{"formula": "tausonite (STO)", "case": "Be_{Ti} center, μi = μi(pure element) for every species", "xc": "r²SCAN with HSE06 band edges", "remark": "not checked against measurements", "defect formation energy at mid-gap [eV]": 5.71, "thermodynamically stable charge state at EF = E_VBM + Eg/2 [e]": -2}
{"formula": "luzonite AlGa₃As₄", "sg": "P4̄3m, cubic", "case": "Si_{Ga} center, ordered alloy, chemical potentials referenced to the elemental phases", "xc": "rev-vdW-DF2 with HSE06 band edges", "remark": "not checked against measurements", "defect formation energy at mid-gap [eV]": 0.88, "thermodynamically stable charge state at EF = E_VBM + Eg/2 [e]": 1}
{"formula": "CdMg₃Te₄", "sg": "P4̄3m, cubic", "case": "Pb_{Cd} center, ordered alloy, chemical potentials referenced to the elemental phases", "xc": "r²SCAN+rVV10 with HSE06 band edges", "remark": "not checked against measurements", "defect formation energy at mid-gap [eV]": 0.95, "thermodynamically stable charge state at EF = E_VBM + Eg/2 [e]": 0.00}
{"formula": "rutile GeO2", "sg": "P42/mnm", "case": "Rh on Ge's site, with the pure elements as reservoirs", "xc": "r²SCAN with HSE06 band edges", "remark": "not checked against measurements", "defect formation energy at mid-gap [eV]": 3.07, "thermodynamically stable charge state at EF = E_VBM + Eg/2 [e]": 0.00}
{"formula": "Dy2O3", "sg": "Ia-3", "case": "Co on Dy's site, on the 8a site with 6 O neighbours at a mean 2.28 Å, in the growth that favours it most, with chemical potentials relative to the elements of -1.86 eV for Co and -7.83 eV for Dy", "xc": "r²SCAN with HSE06 band edges", "remark": "the guest's 4f shell is frozen; not checked against measurements", "defect formation energy at mid-gap [eV]": 1.70}
{"formula": "cubic calcium fluoride", "case": "Br_{F} center, μi = μi(pure element) for every species", "xc": "rev-vdW-DF2 with HSE06 band edges", "remark": "not checked against measurements", "defect formation energy at mid-gap [eV]": 5.22, "thermodynamically stable charge state at EF = E_VBM + Eg/2 [e]": 0.00}
{"formula": "AlIn₃As₄", "sg": "P4̄3m, cubic", "case": "K_{Al} center, ordered alloy, chemical potentials referenced to the elemental phases", "xc": "HSE06", "remark": "not checked against measurements", "defect formation energy at mid-gap [eV]": 3.33, "thermodynamically stable charge state at EF = E_VBM + Eg/2 [e]": 0.00, "defect formation energy at the valence band maximum (q = +1) [eV]": 3.22, "defect formation energy at the valence band maximum (q = 0) [eV]": 3.33, "defect formation energy at the valence band maximum (q = -1) [eV]": 3.85, "defect formation energy at the valence band maximum (q = -2) [eV]": 4.48}
{"formula": "AlGa₃P₄", "sg": "P4̄3m, cubic", "case": "Ptᵢ center, ordered alloy, chemical potentials referenced to the elemental phases", "xc": "rev-vdW-DF2 with HSE06 band edges", "remark": "a lower state may be missing; not checked against measurements", "defect formation energy at mid-gap [eV]": 1.97, "thermodynamically stable charge state at EF = E_VBM + Eg/2 [e]": 0.00}
{"formula": "rhombohedral antimony(III) telluride", "case": "Br_{Te} center, Wyckoff 3a site with 6 Sb neighbours, mean distance 3.17 Å, chemical potentials set to the elemental phases", "xc": "HSE06", "remark": "an unsure finite-size correction; not checked against measurements", "defect formation energy at mid-gap [eV]": -0.37, "thermodynamically stable charge state at EF = E_VBM + Eg/2 [e]": 1, "defect formation energy at the valence band maximum (q = +1) [eV]": -0.61}
{"formula": "AlInP₂", "sg": "P4̄m2, tetragonal", "case": "Sb_{Al} center, μi = μi(pure element) for every species", "xc": "r²SCAN with HSE06 band edges", "remark": "not checked against measurements", "defect formation energy at mid-gap [eV]": 3.14, "thermodynamically stable charge state at EF = E_VBM + Eg/2 [e]": 1}
{"formula": "orthorhombic germanium selenide", "case": "Ba_{Ge} center, μi = μi(pure element) for every species", "xc": "r²SCAN+rVV10 with HSE06 band edges", "remark": "not checked against measurements", "defect formation energy at mid-gap [eV]": -3.84, "thermodynamically stable charge state at EF = E_VBM + Eg/2 [e]": 0.00}
{"formula": "AlGaSb₂", "sg": "P4̄m2, tetragonal", "case": "Rh_{Al} center, ordered alloy, chemical potentials referenced to the elemental phases", "xc": "HSE06", "remark": "a lower state may be missing; a hybrid suits this metal reservoir poorly; not checked against measurements", "defect formation energy at mid-gap [eV]": 1.43, "thermodynamically stable charge state at EF = E_VBM + Eg/2 [e]": 0.00, "defect formation energy at the valence band maximum (q = +1) [eV]": 1.18, "defect formation energy at the valence band maximum (q = 0) [eV]": 1.43}